Calculated properties

When the reaction Si-N + CH3OH → Si-OCH3 + H-N of one molecule with one Si-N bond in amorphous SiOCN with 11 at.% H (Si₄₀O₄₀N₁₈C₁₀H₁₄ model) (on average for 3 bonds taken as representative) is calculated with r²SCAN on r²SCAN+rVV10 geometries (remark: the same calculation in r2SCAN+rVV10 missed its lab check on reaction energies; the glass is a bond-switching model; at some sites the attacked bond doesn't fully break), the reaction energy (from the free gas and the empty glass, negative if favourable) is 1.57 eV.